First-principles data

Q: What does r2SCAN meta-GGA give for an O atom (bonded to 1 In and 2 Ga; 3.85 Å from the defect) at interstitial H (charge +1; as a hydroxyl; nearest metals Ga at 2.5 Å, In at 2.7 Å, Zn at 2.7 Å, In at 2.9 Å and Ga at 2.9 Å) in amorphous 1:2:1 indium-gallium-zinc oxide (remark: not checked against measurements; a learned potential made the glass; without the cell's charged background, about 0.2 eV higher per unit of positive charge; with the core hole its sign may differ)?
A: The ΔE<sub>B</sub>(O 1s, initial state) with respect to the pristine-film O average is 0.21 eV and the initial-state chemical shift of the O 1s XPS binding energy from the same atom's defect-free value is 0.01 eV.

Q: What does r2SCAN+rVV10//rev-vdW-DF2 give for CH<sub>3</sub>NH<sub>2</sub> on the Co/Si-terminated (100) surface of CoSi (remark: the same calculation in rev-vdW-DF2 missed its lab check on binding energies; the slab's lower magnetic state isn't used)?
A: The Gibbs adsorption energy within the harmonic approximation at 200 °C and 10 Pa is -0.32 eV, the Gibbs adsorption energy within the harmonic approximation at 300 °C and 10 Pa is -0.07 eV and the Gibbs adsorption energy within the harmonic approximation at 400 °C and 10 Pa is 0.17 eV.